DFT results

crystal & space group & case & measured & functional & remark & result \\
\hline
LiBiO₃ & R3̄c & - & LiBiO3 (Pccn): optical gap 1.8 eV (diffuse reflectance) & HSE06 & - & calculated band gap E_g 1.7 eV \\
elpasolite Cs₂LiLuCl₆ & - & - & - & PBEsol & - & cell volume per atom 27 Å³ per atom \\
hexagonal diamond Sn & - & - & - & PBE+D3(BJ) & doubtful & average DOS within approximately ±0.2 eV of the Fermi level 0.046 states/eV per atom \\
IrCu3 & Cmmm & at 12 GPa & - & r2SCAN & - & average DOS within approximately ±0.2 eV of the Fermi level 0.509 states/eV per atom; average Fermi velocity 5.505 10⁵ m/s \\